First-principles data

DFT-r2SCAN gives P63mc 4H-SiC with 2.78% Sb occupancy of the Si sublattice (1.3×10²¹ cm⁻³) (periodic array of neutral dopants, site beside 4 C (quasi-cubic), at the undoped r2SCAN lattice, site symmetry 3m) (remark: not checked against measurements; another form is close in energy, and other methods may prefer it) an eigenstrain along the c axis of 0.457 %, a fractional change in lattice spacing normal to c if the supercell were relaxed of 0.424 %, a (Δa/a)/N_dopant of 3.24 Å^3 and a theoretical band gap change due to dopant-induced lattice strain alone of -0.001 eV.

DFT-r2SCAN gives 4H-SiC (P63mc) with Al on 0.781% of the Si sites (3.8×10²⁰ cm⁻³) (periodic array of neutral dopants, site beside 4 C (hexagonal), at the undoped r2SCAN lattice, site symmetry 3m) (remark: not checked against measurements; another form is close in energy, and other methods may prefer it) an eigenstrain along the c axis of 0.071 %, a fractional change in lattice spacing normal to c if the supercell were relaxed of 0.031 %, a (Δa/a)/N_dopant of 1.17 Å^3 and a theoretical band gap change due to dopant-induced lattice strain alone of -0.002 eV.

DFT-r2SCAN predicts that Si3Ge (P-4m2) with In on 4.17% of the Si sites (1.5×10²¹ cm⁻³) (ordered alloy, periodic array of neutral dopants, site beside 2 Si and 2 Ge, at the undoped r2SCAN lattice, site symmetry mm2) (remark: not checked against measurements; another form is close in energy, and other methods may prefer it) has an eigenstrain along the c axis of 0.609 %, a fractional change in lattice spacing normal to c if the supercell were relaxed of 0.580 %, a (Δa/a)/N_dopant of 3.91 Å^3 and a theoretical band gap change due to dopant-induced lattice strain alone of 0.038 eV.

DFT-r2SCAN gives Si3Ge (P-4m2) with Ga on 1.04% of the Si sites (3.8×10²⁰ cm⁻³) (ordered alloy, periodic array of neutral dopants, site beside 2 Si and 2 Ge, at the undoped r2SCAN lattice, site symmetry mm2) (remark: not checked against measurements; another form is close in energy, and other methods may prefer it) an eigenstrain along the c axis of 0.061 %, a fractional change in lattice spacing normal to c if the supercell were relaxed of 0.022 %, a (Δa/a)/N_dopant of 0.93 Å^3 and a theoretical band gap change due to dopant-induced lattice strain alone of 0.000 eV.

DFT-r2SCAN gives 4H-SiC (space group P6₃mc) with 1.56% of the C atoms replaced by B (7.6×10²⁰ cm⁻³) (periodic array of neutral dopants, site beside 4 Si (quasi-cubic), at the undoped r2SCAN lattice, site symmetry 3m) (remark: not checked against measurements; another form is close in energy, and other methods may prefer it) an eigenstrain along the c axis of 0.182 %, a fractional change in lattice spacing normal to c if the supercell were relaxed of 0.093 %, a (Δa/a)/N_dopant of 1.62 Å^3 and a theoretical band gap change due to dopant-induced lattice strain alone of -0.004 eV.

DFT-r2SCAN predicts that boron-doped R3m InGaZnO₄ with a dopant concentration of 3.1×10²¹ cm⁻³ (25% of the indium sites) (crystal with Ga and Zn in separate layers, periodic array of neutral dopants, at the undoped r2SCAN lattice, site symmetry m) (remark: not checked against measurements; the host is distorted throughout the cell) has an eigenstrain along the c axis of 0.491 %, a fractional change in lattice spacing normal to c if the supercell were relaxed of -0.366 %, a (Δa/a)/N_dopant of -0.26 Å^3 and a theoretical band gap change due to dopant-induced lattice strain alone of -0.005 eV.

DFT-r2SCAN predicts that 4H-SiC (space group P6₃mc) with 0.781% of the Si atoms replaced by Sn (3.8×10²⁰ cm⁻³) (periodic array of neutral dopants, site beside 4 C (hexagonal), at the undoped r2SCAN lattice, site symmetry 3m) (remark: not checked against measurements; another form is close in energy, and other methods may prefer it) has an eigenstrain along the c axis of 0.122 %, a fractional change in lattice spacing normal to c if the supercell were relaxed of 0.124 %, a (Δa/a)/N_dopant of 3.26 Å^3 and a theoretical band gap change due to dopant-induced lattice strain alone of 0.000 eV.

DFT-r2SCAN predicts that P63mc 4H-SiC with 6.25% P occupancy of the Si sublattice (3.0×10²¹ cm⁻³) (periodic array of neutral dopants, site beside 4 C (quasi-cubic), at the undoped r2SCAN lattice, site symmetry 3m) (remark: not checked against measurements; another form is close in energy, and other methods may prefer it) has an eigenstrain along the c axis of -0.257 %, a fractional change in lattice spacing normal to c if the supercell were relaxed of -0.124 %, a (Δa/a)/N_dopant of -0.56 Å^3 and a theoretical band gap change due to dopant-induced lattice strain alone of 0.006 eV.

DFT-r2SCAN gives P63mc 4H-SiC with 6.25% Ge occupancy of the C sublattice (3.0×10²¹ cm⁻³) (periodic array of neutral dopants, site beside 4 Si (hexagonal), at the undoped r2SCAN lattice, site symmetry 3m) (remark: not checked against measurements; another form is close in energy, and other methods may prefer it) an eigenstrain along the c axis of 1.897 %, a fractional change in lattice spacing normal to c if the supercell were relaxed of 1.737 %, a (Δa/a)/N_dopant of 5.92 Å^3 and a theoretical band gap change due to dopant-induced lattice strain alone of -0.005 eV.

DFT-r2SCAN predicts that ZnO:Ta (P6₃mc) with [Ta] = 8.8×10²⁰ cm⁻³ (2.08% of Zn sites) (periodic array of neutral dopants, at the undoped r2SCAN lattice, site symmetry 3m) (remark: not checked against measurements) has an eigenstrain along the c axis of 1.596 %, a fractional change in lattice spacing normal to c if the supercell were relaxed of -0.087 %, a (Δa/a)/N_dopant of 5.37 Å^3 and a theoretical band gap change due to dopant-induced lattice strain alone of -0.042 eV.

DFT-r2SCAN predicts that 4H-SiC (space group P6₃mc) with 1.56% of the C atoms replaced by Sb (7.6×10²⁰ cm⁻³) (periodic array of neutral dopants, site beside 4 Si (hexagonal), at the undoped r2SCAN lattice, site symmetry 3m) (remark: not checked against measurements; another form is close in energy, and other methods may prefer it) has an eigenstrain along the c axis of 0.596 %, a fractional change in lattice spacing normal to c if the supercell were relaxed of 0.575 %, a (Δa/a)/N_dopant of 7.70 Å^3 and a theoretical band gap change due to dopant-induced lattice strain alone of 0.000 eV.

DFT-r2SCAN gives 4H-SiC (P63mc) with Bi on 1.56% of the Si sites (7.6×10²⁰ cm⁻³) (periodic array of neutral dopants, site beside 4 C (quasi-cubic), at the undoped r2SCAN lattice, site symmetry 3m) (remark: not checked against measurements; another form is close in energy, and other methods may prefer it) an eigenstrain along the c axis of 0.394 %, a fractional change in lattice spacing normal to c if the supercell were relaxed of 0.360 %, a (Δa/a)/N_dopant of 4.91 Å^3 and a theoretical band gap change due to dopant-induced lattice strain alone of -0.001 eV.

DFT-r2SCAN gives P63mc 4H-SiC with 2.08% As occupancy of the Si sublattice (1.0×10²¹ cm⁻³) (periodic array of neutral dopants, site beside 4 C (quasi-cubic), at the undoped r2SCAN lattice, site symmetry 3m) (remark: not checked against measurements; another form is close in energy, and other methods may prefer it) an eigenstrain along the c axis of 0.106 %, a fractional change in lattice spacing normal to c if the supercell were relaxed of 0.092 %, a (Δa/a)/N_dopant of 0.96 Å^3 and a theoretical band gap change due to dopant-induced lattice strain alone of -0.001 eV.

DFT-r2SCAN predicts that 4H-SiC (space group P6₃mc) with 1.56% of the Si atoms replaced by Al (7.6×10²⁰ cm⁻³) (periodic array of neutral dopants, site beside 4 C (hexagonal), at the undoped r2SCAN lattice, site symmetry 3m) (remark: not checked against measurements; another form is close in energy, and other methods may prefer it) has an eigenstrain along the c axis of 0.126 %, a fractional change in lattice spacing normal to c if the supercell were relaxed of 0.070 %, a (Δa/a)/N_dopant of 1.17 Å^3 and a theoretical band gap change due to dopant-induced lattice strain alone of -0.003 eV.

DFT-r2SCAN predicts that aluminum-doped Si₃Ge (P-4m2) containing 7.5×10²⁰ cm⁻³ of substitutional Al_Si (2.08% of that sublattice) (ordered alloy, periodic array of neutral dopants, site beside 2 Si and 2 Ge, at the undoped r2SCAN lattice, site symmetry mm2) (remark: not checked against measurements; another form is close in energy, and other methods may prefer it) has an eigenstrain along the c axis of 0.176 %, a fractional change in lattice spacing normal to c if the supercell were relaxed of 0.098 %, a (Δa/a)/N_dopant of 1.64 Å^3 and a theoretical band gap change due to dopant-induced lattice strain alone of 0.004 eV.

DFT-r2SCAN predicts that 4H-SiC (space group P6₃mc) with 0.781% of the C atoms replaced by P (3.8×10²⁰ cm⁻³) (periodic array of neutral dopants, site beside 4 Si (quasi-cubic), at the undoped r2SCAN lattice, site symmetry 3m) (remark: not checked against measurements; another form is close in energy, and other methods may prefer it) has an eigenstrain along the c axis of 0.160 %, a fractional change in lattice spacing normal to c if the supercell were relaxed of 0.152 %, a (Δa/a)/N_dopant of 4.08 Å^3 and a theoretical band gap change due to dopant-induced lattice strain alone of 0.000 eV.